DFT results

monoclinic IrSi2 in #12
functional: DFT-r2SCAN
mean distance from the Si site to its first shell of neighbours: 2.563 Å

cubic PbFeBa2O6 in #225, external pressure of 6 GPa
functional: TM
remark: not the ground state
calculated band gap: 0.0 eV

monoclinic MoW3Se4Te4 in #8, +2% [100] uniaxial strain, lateral dimensions fixed
functional: rev-vdW-DF2
remark: doubtful
mean electron effective mass: 0.55 electron masses

eta-Sn4Au in #68, applied [001]–[100] shear of +1.8%
functional: DFT (LDA)
calculated band gap: 0.0 eV